Computed values

We ran HSE06 on r2SCAN+rVV10 geometries on ZB Al₀.₆₇Sc₀.₃₃N containing 12.5% indium (cation basis) (σ = 0, single SQS configuration, Al₂₆Sc₁₆In₆N₄₈) (remark: not checked against measurements) and found that its energy difference from the wurtzite phase, E − E_wurtzite is 97.6 meV per formula unit.
We ran r²SCAN on rock salt Ga0.75Sc0.25N with compensating vacancies on 2.08% of the cation sites and compensating vacancies on 2.08% of the N sites (σ = 0, single SQS configuration, Ga₃₅Sc₁₂N₄₇) (remark: the same calculation in r2SCAN+rVV10 missed its lab check) and found that its energy difference from the wurtzite phase, E − E_wurtzite is 440.2 meV per formula unit.
When Ca-Si co-doped h-BN-like GaN (25% Ca, 25% Si of cation sites), constrained to be planar (σ = 0, single SQS configuration, Ga₂₄Ca₁₂Si₁₂N₄₈) is calculated with GGA-PBEsol (remark: not checked against measurements), the energy difference from the wurtzite phase, E − E_wurtzite is 327.9 meV per formula unit.
When Li/V co-doped zinc-blende AlN (16.7% Li and 16.7% V, as fractions of cation sites) (σ = 0, single SQS configuration, Al₃₂Li₈V₈N₄₈) is calculated with GGA-PBEsol (remark: not checked against measurements; a structure wasn't relaxed in its final electronic state; a structure has almost no gap, so the k-mesh may be too coarse; an electronic state is unsure; sensitive to the k-mesh or electronic state), the energy difference from the wurtzite phase, E − E_wurtzite is 12.6 meV per formula unit.
We ran GGA-PBEsol on ZB AlN containing 41.7% scandium (cation basis) (σ = 0, single SQS configuration, Al₂₈Sc₂₀N₄₈) (remark: not checked against measurements) and found that its energy difference from the wurtzite phase, E − E_wurtzite is 48.9 meV per formula unit.
When rock salt ZnO with Li on 4.17% of the cation sites and Ga on 4.17% of the cation sites (stress-free, one quasi-random Zn44Li2Ga2O48 cell) is calculated with r2SCAN+rVV10 (remark: this method missed its lab check), the energy difference from the wurtzite phase, E − E_wurtzite is 132.4 meV per formula unit.
When NaCl-type AlN with 4.17% Zn and 4.17% Si substitution on the cation sublattice (σ = 0, single SQS configuration, Al₄₄Zn₂Si₂N₄₈) is calculated with r2SCAN+rVV10 (remark: this method missed its lab check), the energy difference from the wurtzite phase, E − E_wurtzite is 361.6 meV per formula unit.
When rock salt AlN with Sc on 33.3% of the cation sites (stress-free, one quasi-random Al32Sc16N48 cell) is calculated with GGA-PBEsol (remark: the same calculation in r2SCAN+rVV10 missed its lab check), the energy difference from the wurtzite phase, E − E_wurtzite is 39.5 meV per formula unit.
We ran HSE06 on r2SCAN+rVV10 geometries on Mg-doped layered hexagonal ZnO (66.7% of cation sites, layers held flat) (σ = 0, single SQS configuration, Mg₃₂Zn₁₆O₄₈) (remark: not checked against measurements) and found that its energy difference from the wurtzite phase, E − E_wurtzite is -7.6 meV per formula unit.
We ran LDA on layered hexagonal (held flat) GaN with Gd on 41.7% of the cation sites (stress-free, one quasi-random Ga28Gd20N48 cell) (remark: not checked against measurements) and found that its energy difference from the wurtzite phase, E − E_wurtzite is 193.6 meV per formula unit.
When ZB Ga₀.₇₅Sc₀.₂₅N containing 4.17% lanthanum (cation basis) (σ = 0, single SQS configuration, Ga₃₄Sc₁₂La₂N₄₈) is calculated with GGA-PBEsol (remark: not checked against measurements), the energy difference from the wurtzite phase, E − E_wurtzite is 59.1 meV per formula unit.
We ran r2SCAN+rVV10 on zinc blende ZnO with Be on 50% of the cation sites (stress-free, one quasi-random Zn24Be24O48 cell) (remark: not checked against measurements) and found that its energy difference from the wurtzite phase, E − E_wurtzite is -14.9 meV per formula unit.
When the planar-constrained layered hexagonal phase of Al₀.₆₇Sc₀.₃₃N with 8.33% of the cations replaced by Be and 8.33% of the anions by O (σ = 0, single SQS configuration, Al₂₈Sc₁₆Be₄N₄₄O₄) is calculated with LDA (remark: not checked against measurements), the energy difference from the wurtzite phase, E − E_wurtzite is 48.7 meV per formula unit.
We ran LDA on rock-salt Al₀.₇₅Sc₀.₂₅N doped with 4.17 at.% In (cation basis) (σ = 0, single SQS configuration, Al₃₄Sc₁₂In₂N₄₈) (remark: the same calculation in r2SCAN+rVV10 missed its lab check) and found that its energy difference from the wurtzite phase, E − E_wurtzite is 100.1 meV per formula unit.
When ZB GaN containing 50% lutetium (cation basis) (σ = 0, single SQS configuration, Ga₂₄Lu₂₄N₄₈) is calculated with r²SCAN (remark: not checked against measurements), the energy difference from the wurtzite phase, E − E_wurtzite is 105.9 meV per formula unit.
When rock-salt ZnO doped with 4.17 at.% Sr (cation basis) (σ = 0, single SQS configuration, Zn₄₆Sr₂O₄₈) is calculated with r2SCAN+rVV10 (remark: this method missed its lab check), the energy difference from the wurtzite phase, E − E_wurtzite is 159.9 meV per formula unit.
We ran GGA-PBEsol on rock-salt AlN doped with 41.7 at.% Y (cation basis) (σ = 0, single SQS configuration, Al₂₈Y₂₀N₄₈) (remark: the same calculation in r2SCAN+rVV10 missed its lab check) and found that its energy difference from the wurtzite phase, E − E_wurtzite is 167.1 meV per formula unit.
We ran LDA on layered hexagonal AlN (layers constrained to be planar) with 25% of all cations replaced by B, exclusively in alternate basal planes (Al₃₆B₁₂N₄₈ supercell, zero stress) (remark: not checked against measurements) and found that its energy difference from the wurtzite phase, E − E_wurtzite is 305.5 meV per formula unit.
We ran r2SCAN+rVV10 on ZB AlN containing 25% yttrium (cation basis) (σ = 0, single SQS configuration, Al₃₆Y₁₂N₄₈) (remark: not checked against measurements) and found that its energy difference from the wurtzite phase, E − E_wurtzite is 151.7 meV per formula unit.
When rock-salt ZnO doped with 4.17 at.% Ca (cation basis) (σ = 0, single SQS configuration, Zn₄₆Ca₂O₄₈) is calculated with LDA (remark: the same calculation in r2SCAN+rVV10 missed its lab check), the energy difference from the wurtzite phase, E − E_wurtzite is 190.5 meV per formula unit.
We ran r2SCAN+rVV10 on zinc blende Al0.83Sc0.17N with compensating vacancies on 4.17% of the cation sites and compensating vacancies on 4.17% of the N sites (stress-free, one quasi-random Al38Sc8N46 cell) (remark: not checked against measurements) and found that its energy difference from the wurtzite phase, E − E_wurtzite is 71.0 meV per formula unit.
When ZB Al₀.₇₅Sc₀.₂₅N containing 2.08% gadolinium (cation basis) (σ = 0, single SQS configuration, Al₃₅Sc₁₂GdN₄₈) is calculated with GGA-PBEsol (remark: not checked against measurements), the energy difference from the wurtzite phase, E − E_wurtzite is 100.8 meV per formula unit.
When rock salt AlN with Gd on 4.17% of the cation sites (stress-free, one quasi-random Al46Gd2N48 cell) is calculated with HSE06 on r2SCAN+rVV10 geometries (remark: the same calculation in r2SCAN+rVV10 missed its lab check), the energy difference from the wurtzite phase, E − E_wurtzite is 350.9 meV per formula unit.
We ran r²SCAN on rock salt ZnO with Sc on 4.17% of the cation sites and compensating vacancies on 2.08% of the cation sites (stress-free, one quasi-random Zn45Sc2O48 cell) (remark: the same calculation in r2SCAN+rVV10 missed its lab check) and found that its energy difference from the wurtzite phase, E − E_wurtzite is 151.9 meV per formula unit.
When Ca/Ti co-doped zinc-blende AlN (16.7% Ca and 16.7% Ti, as fractions of cation sites) (σ = 0, single SQS configuration, Al₃₂Ca₈Ti₈N₄₈) is calculated with LDA (remark: not checked against measurements), the energy difference from the wurtzite phase, E − E_wurtzite is 75.0 meV per formula unit.
We ran LDA on Be/Hf co-doped zinc-blende AlN (4.17% Be and 4.17% Hf, as fractions of cation sites) (σ = 0, single SQS configuration, Al₄₄Be₂Hf₂N₄₈) (remark: not checked against measurements) and found that its energy difference from the wurtzite phase, E − E_wurtzite is 58.6 meV per formula unit.
We ran GGA-PBEsol on rock salt GaN with Zn on 4.17% of the cation sites and Ta on 2.08% of the cation sites (stress-free, one quasi-random Ga45Zn2TaN48 cell) (remark: the same calculation in r2SCAN+rVV10 missed its lab check) and found that its energy difference from the wurtzite phase, E − E_wurtzite is 801.2 meV per formula unit.
We ran LDA on Mg/Sn co-doped zinc-blende AlN (4.17% Mg and 4.17% Sn, as fractions of cation sites) (σ = 0, single SQS configuration, Al₄₄Mg₂Sn₂N₄₈) (remark: not checked against measurements) and found that its energy difference from the wurtzite phase, E − E_wurtzite is 52.6 meV per formula unit.
We ran GGA-PBEsol on rock-salt AlN doped with 41.7 at.% Lu (cation basis) (σ = 0, single SQS configuration, Al₂₈Lu₂₀N₄₈) (remark: the same calculation in r2SCAN+rVV10 missed its lab check) and found that its energy difference from the wurtzite phase, E − E_wurtzite is 132.4 meV per formula unit.
When B-doped layered hexagonal Ga₀.₇₅Sc₀.₂₅N (8.33% of cation sites, layers held flat) (σ = 0, single SQS configuration, Ga₃₂Sc₁₂B₄N₄₈) is calculated with HSE06 on r2SCAN+rVV10 geometries (remark: not checked against measurements), the energy difference from the wurtzite phase, E − E_wurtzite is 262.0 meV per formula unit.
When rock-salt AlN doped with 25 at.% In (cation basis) (σ = 0, single SQS configuration, Al₃₆In₁₂N₄₈) is calculated with r2SCAN+rVV10 (remark: this method missed its lab check), the energy difference from the wurtzite phase, E − E_wurtzite is 515.6 meV per formula unit.
We ran HSE06 on r2SCAN+rVV10 geometries on held-flat layered hexagonal Al₀.₇₅Sc₀.₂₅N with O on the anion sublattice (6.25% of sites) and compensating vacancies on the cation sublattice (2.08% of sites) (σ = 0, single SQS configuration, Al₃₅Sc₁₂N₄₅O₃) (remark: not checked against measurements) and found that its energy difference from the wurtzite phase, E − E_wurtzite is 120.0 meV per formula unit.